[PBEsol] Ga3RuCa2 (P63/mmc): E_f = -0.49 eV atom⁻¹
[r2SCAN+rVV10] MoTiN (I41md), (110) surface plane, 4.4 Å slab: electron work function = 3.71 eV
[r2SCAN+rVV10] ordered WS1.5Te0.5, point defect Se(S) (site 2 of 3) in a sheet, dopant: Se, 4.17% (remark: doubtful): electron affinity (EA) = 4.35 eV
[r2SCAN+D3(BJ)-ATM] W2NaRb3O8 (P-3m1), point defect P(O) (2-fold site), on 1 of 16 sublattice sites: total spin magnetic moment of the cell = 1 μB, maximum local spin moment = 0.440 μB
[r2SCAN] WTa4C2N3 (Cm), neutral point defect V(Ta) (next to 3 C and 3 N), 30-atom cell, chemical potentials of the pure elements: formation energy = 4.44 eV
[HSE06] BaCdOPo (P63mc), (11-20) surface, 8.9 Å film: ionisation energy = 5.02 eV
[MACE-MPA-0 (machine-learned potential)] ZnNi3La2Si4 (C222), point defect Mn(Ni) (5-fold site), on 1 of 9 sublattice sites: ΔE_sub = 0.84 eV
[MACE-MPA-0 (machine-learned potential)] Cu2AuPt9 (P4/mmm), neutral point defect V(Pt) (site 2 of 4), 48-atom cell, chemical potentials of the pure elements: formation energy = 1.46 eV
[r2SCAN] Ba2Ga3Si (P-6m2): E_f = -0.56 eV atom⁻¹
[r2SCAN+SOC] LaPtGa3 (I4mm), (100) surface, 10.8 Å film: DOS within ~0.2 eV of EF = 0.549 states/eV per atom
[r2SCAN] Li2UBr6 (C2/m), (110) surface, 11.3 Å film: maximum local spin moment = 1.935 μB
[PBEsol] In2CaTe4 (Cccm), point defect Br(Te) (site 2 of 2), on 1 of 16 sublattice sites: ΔE_sub = -0.48 eV